Calculated properties

Pd6BBi2 (Fm-3m) by vdW-DF2 (remark: doubtful: it includes the strain energy of another functional's geometry) → E_form -0.04 eV atom⁻¹
MgGaAs(100) slab (C2), 11.1 Å film by GGA-PBEsol → E_vac − E_CBM 4.39 eV